Simulation summary

trigonal Zn<sub>2</sub>MgO<sub>3</sub> [P3m1, No. 156], +3% (0001) biaxial strain by PBEsol (remark: without LO-TO splitting) => top zone-centre optical mode 559 cm^-1
CaYIr2Ga [Imm2] by HISS => calculated E<sub>g</sub> 0.00 eV
monoclinic CsHSe [Pm, No. 6] by r2SCAN+rVV10 => frequency of the lowest Γ-point optical mode (negative values denote imaginary frequencies) 43.73 cm^-1
orthorhombic AuAg<sub>3</sub>Ta<sub>6</sub> [Amm2, No. 38] by r2SCAN => theoretical density 15.22 g/cm^3, average distance from each atom to its closest neighbor 2.810 Å, unit cell dimension a 4.760 Å, unit-cell edge length b 4.759 Å, c 15.47 Å, average distance from Au to its 14 nearest neighbors 3.025 Å